At the r2SCAN+rVV10 level, 1T-NbSe₂ in P-3m1 shows an energy of formation of -0.96 eV/atom. At the r²SCAN level, AuLaO₃ in Pbcm shows an energy of formation of -2.09 eV/atom. According to r²SCAN, a statistically disordered mixed crystal of V₀.₅Ta₀.₅B in Cmcm has an energy of formation of -0.85 eV/atom. According to r²SCAN, a statistically disordered mixed crystal of LaCu₀.₆₂₅Ga₀.₃₇₅O₃ in R-3c has an energy of formation of -2.51 eV/atom. According to r2SCAN+rVV10, a random alloy of ZrTe0.75S2.25 in P21/m has an energy of formation of -1.24 eV/atom. At the r²SCAN level, Rh2WO6 in P42/mnm shows an energy of formation of -1.53 eV/atom. According to r²SCAN, a statistically disordered mixed crystal of Co₂Mn₀.₂₅Hf₀.₇₅Sn in Fm-3m has an energy of formation of -0.31 eV/atom. At the r2SCAN+rVV10 level, SeSi in C2 shows an energy of formation of -0.28 eV/atom. According to r²SCAN, a statistically disordered mixed crystal of CoRhSi in Pnma has an energy of formation of -0.51 eV/atom. According to r2SCAN+rVV10, NbNiTe5 in Cmcm has an energy of formation of -0.38 eV/atom. According to r²SCAN, a random alloy of Zr5Ge1.5Pt1.5 in P63/mcm has an energy of formation of -0.85 eV/atom. At the r2SCAN+rVV10 level, I₆Na₂Se in R-3 shows an energy of formation of -0.62 eV/atom.